Calculated properties

Rb2BiSbTe4 (No. 166) by r2SCAN+rVV10 => average volume per atom 38 Å³ per atom
WMo2Se4S2 (No. 38) by r²SCAN => average volume per atom 23 Å³ per atom
Cs2GeBr2F4 (No. 139) by GGA-PBEsol => average volume per atom 24 Å³ per atom
Li4Ge2I7Br (Pm) by r²SCAN => average volume per atom 31 Å³ per atom